Calculated properties

LAK on r²SCAN geometries predicts that an O atom (bonded to 3 Ga; 2.69 Å from the defect) at an O vacancy (charge +2; the missing O was bonded to 4 Ga; nearest metals Ga at 2.1 Å, Ga at 2.2 Å, Ga at 2.3 Å, Ga at 2.5 Å and Ga at 3.4 Å) in amorphous Ga2O3 (remark: such values missed their lab check; a learned potential made the glass) has a quadrupole coupling C_Q of ¹⁷O of 4.40 MHz.